First-principles data

According to transition-state theory on r2SCAN+rVV10 (no better than guessing on published processes), the initial uptake of tricarbonyl(trimethylenemethane)ruthenium after the inhibitor trimethoxy(propyl)silane (100 Pa; a layer with a one-molecule gap in each cell wherever it stays) on bare Pt(111) vs. a-SiO2 (4.1 OH/nm²) (under 10 Pa of precursor) (remark: this method missed its lab check on sticking probabilities; first steps on ideal surfaces, not a film's selectivity; one patch of a glass that a learned potential made; the limits are for a further step that takes 1 s or no time; the reference surface relaxed to a lower form; the slab has a lower form; this approach missed its lab check on selectivity; uptake on Pt(111) is rough) has a lower bound on the orders of magnitude by which uptake is faster on Pt(111) than on SiO2 at 250 °C of 7.3, a lower bound on the orders of magnitude by which uptake is faster on Pt(111) than on SiO2 at 350 °C of 7.0, an upper bound on log10 of the uptake-rate ratio, Pt(111) to SiO2, at 250 °C of 8.8 and an upper bound on log10 of the uptake-rate ratio, Pt(111) to SiO2, at 350 °C of 10.3.
At the transition-state theory on rev-vdW-DF2//r2SCAN+rVV10 level, the reaction Ru(tmm)(CO)3 → Ru(tmm)(CO)2* + CO (Ru(tmm)(CO)3 = tricarbonyl(trimethylenemethane)ruthenium) at a full inhibitor layer of bis(dimethylamino)dimethylsilane (bound by SiMe2(NMe2)2 + H* → SiC4H12N* + C2H7N; 1.4 per nm²) on Cu2O(100) with 5.6 bridging OH/nm² (model of native copper oxide) (lateral cell area 1.43 nm², under 10 Pa of gas) (remark: not checked against measurements; with estimated vibrations) shows an Arrhenius activation energy E_a with the adsorbed state as initial state, T = 250 °C of 1.85 eV, a common logarithm of the forward reaction rate coefficient (per second, from the adsorbed state) at 250 °C of -5.5, a log10(k_rev/s⁻¹) at 250 °C of 10.5 and a log10 of the reactive sticking coefficient at 250 °C of -19.3.